First-principles data

At the DFT (r2SCAN) level, cubic Li₃Rh₃Bi₄ in Fm3̄m shows an E_form of -0.02 eV/atom.
According to DFT (r2SCAN), cubic Fe₆GaGe in Fm3̄m has a D_calc of 8.16 g cm⁻³, a decomposition energy (negative if stable) of -2 meV atom⁻¹, a cohesive energy of the solid of 4.44 eV/atom and a D(E_F) of 0.43 per eV per atom.
According to DFT (r2SCAN), trigonal Y₂Mg₃Sb₄ in P3̄m1 has a magnetization M of 0.00 μ_B/atom.
According to HSEsol, NaAlSiS4 in I-4 has an E_form of -1.09 eV/atom.
At the r²SCAN+U level, triclinic V₇O₁₅ in P1 shows an E_form of -2.39 eV/atom.
At the DFT-PBE level, Ta4WC5 in I4/m shows a magnetization M of 0.00 μ_B/atom.
According to hybrid DFT (HSE06), monoclinic Ag₂CdSnS₄ in Pc has a calculated band gap of 1.58 eV.
At the DFT (r2SCAN) level, Li3Fe3Te2O12 in P1 shows a maximum local moment m_max of 3.81 μ_B, a magnetization of 0.28 T and an energetic preference for ferromagnetism over the lowest-lying alternative ordering of -122 meV per magnetic atom.
According to DFT (r2SCAN), Eu6Sn2NCl in Fm-3m has a magnetization M of 4.20 μ_B/atom.
According to hybrid DFT (HSE06), orthorhombic CrSCl in Imma has a calculated E_g (direct) of 1.14 eV.
At the DFT (r2SCAN) level, Li2CaGe in F-43m shows a magnetization M of 0.00 μ_B/atom.
According to r²SCAN+U, triclinic MgV₃O₆ in P1 has a maximum local moment m_max of 1.48 μ_B, a magnetization of 0.58 T and an energetic preference for ferromagnetism over the lowest-lying alternative ordering of 8.3 meV per magnetic atom.
At the DFT (r2SCAN) level, orthorhombic MoNiSi in Pnma shows a magnetization M of 0.00 μ_B/atom.
At the DFT-PBEsol level, orthorhombic ZnPt(CN)₂ in Cmcm shows an E_form of 0.18 eV/atom.
At the r²SCAN+U level, CeGdSc2O6 in P21/m shows a volume of 12.8 Å³/atom.
According to DFT (r2SCAN), NaAsSeS in Cc has an E_form of -0.67 eV/atom.